Computed values

DFT (r2SCAN) gives a Si dangling bond (three O back bonds) near the SiO2/Si(001) interface (model 3) (3.6 Å into the amorphous SiO2 from interface 2, total charge 0, reaction: Si-H + NH3 → Si-NH2 + H2) (remark: one path at one site in one model; the reactants have a lower arrangement; the products have a lower arrangement; only H's modes are counted; not checked against measurements) a zero-point energy correction to the forward activation energy, with hydrogen of -0.178 eV, a zero-point energy contribution to the forward reaction barrier for deuterium of -0.126 eV, a ZPE(transition state) − ZPE(final state) for hydrogen of 0.009 eV, a zero-point shift of the backward barrier, ²H of 0.007 eV, a ZPE correction to the reaction energy (H) of -0.187 eV and a ZPE(final state) − ZPE(initial state), D isotope of -0.132 eV.

DFT (r2SCAN) predicts that a Ge dangling bond back-bonded to three Ge atoms near the HfO2/Ge(001) interface (0.6 Å into the Ge from interface 1, the upper (001) face of Ge against HfO2, total charge 0, reaction: among the atoms of Ge• + HF, a step that breaks O-Hf, O-Hf, O-Hf, O-Hf, Hf-O and O-H and forms O-Hf and O-H) (remark: one path at one site in one model; a more direct path may be much lower; only H's modes are counted, with one too many at the saddle; not checked against measurements) has a zero-point energy correction to the forward activation energy, with hydrogen of -0.036 eV, a zero-point energy contribution to the forward reaction barrier for deuterium of -0.025 eV, a ZPE(transition state) − ZPE(final state) for hydrogen of -0.008 eV, a zero-point shift of the backward barrier, ²H of -0.005 eV, a ZPE correction to the reaction energy (H) of -0.028 eV and a ZPE(final state) − ZPE(initial state), D isotope of -0.020 eV.